Computed values

compound	symmetry	system	method	computed band gap Eg [eV]	experiment
LiCdSn	P63/mmc	-	DFT (PBE)	0.00	-
ordered W₀.₂₅Mo₀.₇₅S₂	No. 25	-	HSE06@PBE	1.40	-
t-ZrO₂	-	(100) surface, d_slab = 7.2 Å	DFT-LDA	3.24	bulk ZrO2 (tetragonal, P42/nmc): band gap 5.8 eV
ScBiO2Se	Cmcm	-	GW (G0W0 from PBE)	2.00	-